DFT results

MnSO3 (R-3, No. 148), at a temperature of 600 K / r2SCAN+U / heat-carrier mean free path (median): 9.0 nm / median group velocity of heat-carrying phonons: 3.0 km/s / median τph (heat carriers): 2.7 ps
CaCuO2 (P4/mmm), at 600 K / DFT (r2SCAN) / heat-carrier mean free path (median): 3.9 nm / median group velocity of heat-carrying phonons: 4.0 km/s / median τph (heat carriers): 1.1 ps
Sr6ScCr(BO3)6 (R-3, No. 148), at a temperature of 300 K / r2SCAN+U / heat-carrier mean free path (median): 25 nm / median group velocity of heat-carrying phonons: 3.3 km/s / median τph (heat carriers): 7.2 ps
SrAg2SnSe2S2 (C2, No. 5), at a temperature of 300 K / r2SCAN+rVV10 / heat-carrier mean free path (median): 6.4 nm / median group velocity of heat-carrying phonons: 1.5 km/s / median τph (heat carriers): 4.4 ps